[rev-vdW-DF2] CH3O adsorbed on Ir(211) already carrying 1.8 CH2CHCH2 adsorbates per square nanometre, 1.09 nm² cell (remark: this method missed its lab check on clean surfaces): formation energy (against CH4(g), H2O(g) and H2(g)) = 0.41 eV, change in adsorption energy from the clean surface (positive if weaker) = 0.15 eV